Simulation summary

crystal	symmetry	theory	D(E) averaged from about 0.2 eV below to about 0.2 eV above E_F [states/eV per atom]
ZrHf3Si4	#6	GGA-PBEsol	0.233